Ge7S3Se2Te2 in Cm, point defect Se_{Te}^0 (site 2 of 2), 42-atom cell, from the pure elements by MACE-MPA-0 (machine-learned potential) => formation energy E_f -0.3 eV
Ga2ZnMn5 in I4/mmm by MACE-MPA-0 (machine-learned potential) => formation energy 0.0 eV/atom
Ta2NiO6 in P4_2/mnm, point defect Sb_{Ta}, 1 in 8 by PBEsol+DMFT => largest lasting magnetic moment of any d shell in the paramagnetic regime 1.869 μ_B, largest instantaneous d-shell magnetic moment 1.908 μ_B
SrPbSe2 in P4/mmm, (110) surface, 18.4 Å film by HISS+SOC => calculated E_g 1.0 eV
NiSc5Mg4(101) in P4/mmm, 12.6 Å film by r2SCAN (remark: doubtful) => near-E_F spin polarization 20.64 %
Ga4InP4Sb in Imm2 by HSE06 => volume 23 Å3/atom
Hf3C2Sn in P6_3/mmc, point defect Bi_{Sn}, 1 in 6 by r2SCAN => lattice parameter along the a axis 3.333 Å, length of lattice vector c 19.68 Å, average nearest-neighbor distance at the 12-coordinate dopant site 3.213 Å, relative change in mean atomic volume 0.422 %
AlGa5As5Sb in Pm, point defect Pb_{Al}, 1 in 4 by r²SCAN+rVV10 => substitutional energy 2.1 eV
PdY2As2(11-20) in P6_3mc, 4.2 Å film by HSE06 (remark: doubtful: this k-mesh is coarse for a metal) => ionization potential (IP) 4.6 eV
ZnLa2BaS5 in I4/mcm, point defect Ca_{La}, 1 in 8 by PBEsol => substitutional energy 2.1 eV
CoBa2B2O6 in C2/m by TASK (remark: not the ground state) => highest spin moment of any atom 2.753 μ_B
NaBaBO3 in C2/m, neutral Ba vacancy, 48-atom cell, from the pure elements by r²SCAN+D3(BJ)-ATM => formation energy E_f 9.3 eV
PtNiAl2 in I-4m2, Zn substituting for Pt, 1 in 9 by r²SCAN+rVV10 => substitutional energy 1.7 eV
RhIr3(111) in Pm-3m, 8.8 Å film by PBEsol => surface energy σ 2.6 J/m²
AlB2-type VB2 in P6/mmm, W substituting for V, 12.5% W by LDA+SOC => density of states within about 0.4 eV of the Fermi energy 0.411 states/eV per atom
Ti4C3O in R-3m by MACE-MPA-0 (machine-learned potential) => volume 10 Å3/atom
Pt3Co4(001) in I4/mmm, 12.5 Å film by r2SCAN => surface energy σ 1.8 J/m²
LaSrNaF6 in P3, point defect Vac_{F}^0 (next to 8 F, 2 La, 1 Na and 1 Sr), 27-atom cell by HSE06 => calculated largest spacing between adjacent energy levels near the Fermi level 6.591 eV, calculated energy separation between the highest filled and lowest empty states 1.607 eV, total spin magnetic moment of the cell 1 μ_B, highest spin moment of any atom 0.062 μ_B
GaKPo2(100) in I4/mcm, 8.7 Å film by r2SCAN => calculated E_g^dir 1.474 eV
NbNa3S2Se2 in Fmm2, point defect Sb_{Se}, 1 in 8 by HSE06 (remark: doubtful: it includes the strain energy of another functional's geometry) => substitutional energy 3.0 eV
Nb6Sc4Ge5As in Cm, close pair by r²SCAN+rVV10 => density of states within about 0.4 eV of the Fermi energy 0.497 states/eV per atom, pairwise interaction energy ΔE_int (positive = repulsive) -0.176 eV
NpO2F2 in R-3m, atomically thin sheet, 1 layer by rVV10 => ⟨d_NN⟩ 2.042 Å, thickness between the outermost atoms 3.548 Å, lattice parameter along the a axis 4.235 Å
Sn4CuAu2Co(11-20) in P3m1, 10.3 Å film by PBEsol => calculated E_g 0.0 eV
FeMnLaSi2(100) in I-4m2, 7.9 Å film by MGGAC => density of states within about 0.2 eV of the Fermi energy 0.563 states/eV per atom, near-E_F spin polarization 1.70 %, highest spin moment of any atom 3.754 μ_B